## GeSi5 in Pmma, under uniaxial strain of -0.8% in the [010] direction
PBE results
remark: doubtful: the k-points may have missed a band edge, or a crossing of bands
calculated energy gap: 0.5 eV